Computed values

We ran GGA-PBEsol on coherently strained W on Ag(111) (remark: the same calculation in r2SCAN+rVV10 missed its lab check on wetting) and found that its formation energy per atom of monolayer 1 relative to the unstrained bulk metal (negative = wetting) is 2.03 eV, its formation energy per atom of monolayer 2 relative to the unstrained bulk metal is -0.04 eV, its formation energy per atom of monolayer 3 relative to the unstrained bulk metal is 0.44 eV, its difference in surface energy between the 1 ML-covered and clean substrate, film atoms referenced to the bulk metal is 4.56 J m⁻², its average energy per atom to desorb the whole first monolayer as free atoms is 7.12 eV and its subsurface burial energy of the first monolayer, per atom (negative if burial is favored) is -0.52 eV.